Computed values

PBE0-D3(BJ)//ωB97X-D3(BJ) predicts that the gas-phase ion-pair formation e⁻ + GaMe2(SH) → GaMe2⁺ + SH⁻ + e⁻ (remark: not checked against measurements) has a thermochemical onset at 0 K of 7.49 eV.
ωB97M-V//ωB97X-D3(BJ) predicts that the gas-phase dissociative ionization e⁻ + BFCl → BF + Cl⁺ + 2 e⁻ (remark: not checked against measurements) has a thermochemical onset at 0 K of 15.74 eV.